First-principles data

Calculations on the (110) surface of alpha-ZrSi in Pnma (5.0 Å film) with LDA yield a density of states within about 0.2 eV of the Fermi energy of 0.564 states/eV per atom. Calculations on orthorhombic Pd5Te in Cmmm, #65 with LDA yield a density of states within about 0.2 eV of the Fermi energy of 0.727 states/eV per atom. With HSE06, we obtain for the (101) surface of CsRu2As2 in I4/mmm (15.5 Å film) a density of states within about 0.2 eV of the Fermi energy of 0.425 states/eV per atom. Calculations on hexagonal LaZnSi(11-20) surface in P63/mmc, #194 (6.3 Å thick film) with BLYP yield a density of states within about 0.2 eV of the Fermi energy of 0.700 states/eV per atom. With HSE12s, we obtain for the (110) surface of Fe4PtNi in Pmmm (6.2 Å film) a density of states within about 0.2 eV of the Fermi energy of 0.272 states/eV per atom, a spin polarization near the Fermi level of -18.84 % and a maximum spin magnetic moment on a single atom of 3.470 Bohr magnetons. Calculations on YAgCu in I4mm with LDA yield a density of states within about 0.2 eV of the Fermi energy of 0.438 states/eV per atom and a Fermi velocity averaged over the Fermi surface of 5.572 10⁵ m/s. With PBEsol, we obtain for rhombohedral TiNb3CN3 in R3m, #160 a density of states within about 0.2 eV of the Fermi energy of 0.391 states/eV per atom, a GH of 173.2 GPa, a Hill Young's modulus EH of 437.6 GPa, a single-crystal elastic constant C11 of 524.9 GPa, a single-crystal elastic constant C12 of 171.4 GPa and a single-crystal elastic constant C13 of 221.1 GPa. Calculations on a slab cut parallel to the (010) plane of Cu5Sb (thickness ≈ 8 Å) with HISS (remark: doubtful) yield a density of states within about 0.2 eV of the Fermi energy of 0.148 states/eV per atom. Calculations on hexagonal GaAl2C(10-10) surface in P63/mmc, #194 (5.3 Å thick film) with r2SCAN yield a density of states within about 0.2 eV of the Fermi energy of 0.327 states/eV per atom. With HSE12s, we obtain for monoclinic AgSbSe3(100) surface in C2/m, #12 (20.4 Å thick film) a density of states within about 0.2 eV of the Fermi energy of 0.451 states/eV per atom. With TM, we obtain for tetragonal LaScTiIr2(100) surface in I-4m2, #119 (4.3 Å thick film) a density of states within about 0.2 eV of the Fermi energy of 0.963 states/eV per atom. With r2SCAN, we obtain for Y3PdIn2Al3 in P-62m a density of states within about 0.2 eV of the Fermi energy of 0.287 states/eV per atom.